{"compound": "the Li-rich antiphase boundary on (1 0 0) with displacement vector 1/2[1 -1 0] in L12 Al3Li", "method": "r²SCAN", "remark": "not checked against measurements", "anti-phase boundary energy with μ_Al set to that of elemental aluminum [J m⁻²]": 0.145}
{"compound": "Al-rich antiphase boundary on (1 1 1) with displacement vector 1/2[1 0 0] in fluorite PtAl2", "method": "RPBE", "remark": "not checked against measurements", "anti-phase boundary energy with μ_Al set to that of elemental aluminum [J m⁻²]": 0.584}
{"compound": "fault into which the 1/2[1 1̄ 1] APB on (1 1 0) relaxes in CsCl-type RuAl (final fault vector about [0.63 -0.63 0.5])", "method": "RPBE", "remark": "not checked against measurements; it slid to another displacement vector as it relaxed", "antiphase domain boundary energy [J m⁻²]": 0.559}
{"compound": "IrAl (CsCl type) (1 0 0) APB, Ir-rich, displacement vector 1/2[1 1̄ 1]", "method": "PBEsol", "remark": "not checked against measurements", "anti-phase boundary energy with μ_Al set to that of elemental aluminum [J m⁻²]": 4.337}
{"compound": "the Si-rich antiphase boundary on (1 1 1) with displacement vector 1/2[1 0 0] in fluorite CoSi2", "method": "PBEsol", "remark": "not checked against measurements", "anti-phase boundary energy with μ_Si set to that of elemental silicon [J m⁻²]": 0.342}
{"compound": "ScAl (CsCl type) (1 0 0) APB, Al-rich, displacement vector 1/2[1 1̄ 1]", "method": "PBEsol", "remark": "not checked against measurements", "anti-phase boundary energy with μ_Al set to that of elemental aluminum [J m⁻²]": 0.562}
{"compound": "Si-rich antiphase boundary on (1 1 1) with displacement vector 1/2[1 0 0] in fluorite NiSi2", "method": "r²SCAN", "remark": "not checked against measurements", "anti-phase boundary energy with μ_Si set to that of elemental silicon [J m⁻²]": 1.001}
{"compound": "the a fault with a vector of about [0.7 -0.7 0.5], which began as the antiphase boundary on (1 1 0) with displacement vector 1/2[1 -1 1] in CsCl-type RhAl", "method": "r²SCAN", "remark": "not checked against measurements; it slid to another displacement vector as it relaxed", "antiphase domain boundary energy [J m⁻²]": 0.751}
{"compound": "OsAl (CsCl type) (1 0 0) APB, Os-rich, displacement vector 1/2[1 1̄ 1]", "method": "PBEsol", "remark": "not checked against measurements", "anti-phase boundary energy with μ_Al set to that of elemental aluminum [J m⁻²]": 1.724}
{"compound": "the Sc-rich antiphase boundary on (1 0 1) with displacement vector 1/2[1 -1 0] in L12 Al3Sc", "method": "RPBE", "remark": "not checked against measurements", "anti-phase boundary energy with μ_Al set to that of elemental aluminum [J m⁻²]": 0.741}
{"compound": "a fault with a vector of about [0.56 -0.63 0.5], which began as the Al-rich antiphase boundary on (2 1 0) with displacement vector 1/2[1 -1 1] in CsCl-type NiAl", "method": "PBEsol", "remark": "not checked against measurements; it slid to another displacement vector as it relaxed", "anti-phase boundary energy with μ_Al set to that of elemental aluminum [J m⁻²]": 0.433}
{"compound": "a fault with a vector of about [0 -0.5 0.33], which began as the Mo-rich antiphase boundary on (0 0 1) with displacement vector 1/3[0 0 1] in C11b MoSi2", "method": "RPBE", "remark": "not checked against measurements; it slid to another displacement vector as it relaxed", "anti-phase boundary energy with μ_Si set to that of elemental silicon [J m⁻²]": 1.852}